{"compound": "intermetallic TiVZn4", "space_group": "P4/mmm", "method": "PBEsol", "electronic DOS in a window of about ±0.2 eV centered on the Fermi energy [states/eV per atom]": 0.568}
{"compound": "Zn3Hg2Se4Te", "space_group": "Imm2", "method": "GAM", "remark": "doubtful: the gap is so narrow that the bands may be crossed or inverted", "calculated minimum direct band gap [eV]": 0.030}
{"compound": "WSTe", "system": "sheet", "method": "PBEsol", "remark": "doubtful", "ionization potential [eV]": 5.78}
{"compound": "tantalum tungsten molybdenum phosphide (TaWMoP3)", "space_group": "P-6m2", "system": "substitutional Zr on the Ta site (site 1 of 2), substituted fraction x = 1/6", "method": "HSE06", "substitutional energy [eV]": -0.65}
{"compound": "intermetallic TaAu", "system": "(101) film, film thickness ~8 Å, {221}-oriented with respect to the parent cubic axes, Pd in place of the outermost Au", "method": "PBEsol", "average nearest-neighbor distance ⟨dNN⟩ [Å]": 2.753, "vertical distance between the top and bottom atoms [Å]": 6.766, "dNN between a substituted site and the rest of the film [Å]": 2.747}
{"compound": "Ca4GeS5", "space_group": "I4", "method": "r²SCANh", "E_onset (α = 10 μm⁻¹) [eV]": 3.401, "reflectance R at λ = 589 nm [%]": 18.61, "index of refraction at 589 nm": 2.518, "imaginary part of the refractive index at 589 nm": 0.000, "index of refraction at 193 nm": 1.784, "imaginary part of the refractive index at 193 nm": 1.557}
{"compound": "Ni5GeS2", "space_group": "I4/mmm", "system": "substitutional O on the S site, substituted fraction x = 1/8", "method": "r²SCAN+rVV10", "cell parameter a [Å]": 3.526, "c lattice constant [Å]": 17.05, "doped-site bond distance d_avg, averaged over the 4 nearest neighbours [Å]": 1.948}
{"compound": "intermetallic Fe2Ir3RhPt3", "space_group": "Cm", "method": "PBEsol", "remark": "not the ground state", "calculated energy gap [eV]": 0.00}